Calculated properties

| compound | system | functional | remark | highest occupied level of the slab (before the step, relative to vacuum) [eV] | lowest unoccupied level of the slab (before the step, relative to vacuum) [eV] |
|---|---|---|---|---|---|
| a-SiO2 with F at an areal density of 4.1 × 10¹⁴ cm⁻² | etch step (*O)2SiF2 + HF(g) → (*O)SiF3 + *OH (HF breaking the Si-O back bond), at the silicon atom that originally has 1.56 and 1.58 Å Si-F bonds and 1.60 and 1.61 Å Si-O bonds, losing the 1.61 Å bond, 1.45 nm² per cell | r2SCAN+rVV10 | one edge is a state of the slab's back; one patch of a glass that a learned potential made; one site of one small amorphous model; the surface is metastable, as it has a lower form | -8.84 | -2.35 |